- Ge1 In1 S7 Sb3 (space group P3m1): DFT-LDA mean electron mass 0.23 electron masses